Computed values

crystal, space group, method, E_form [eV per atom]
wolframite-type GaTaO4, P2/c, r2SCAN meta-GGA, -2.7
Li2Zn3S4, P-42m, r2SCAN meta-GGA, -1.1
BiHf5Si5BO24, Imm2, r²SCAN+rVV10, -3.2
Bi2S, P-3m1, r²SCAN+rVV10, -0.2
Zr2Ru3OsSi2, R3m, r2SCAN meta-GGA, -0.7
Ba4Ga6As12Te, I-43m, r²SCAN+rVV10, -0.6
pyrite-type rhodium diselenide, -, r²SCAN+rVV10, -0.5
Sr2OF2, P-3m1, r2SCAN meta-GGA, -3.7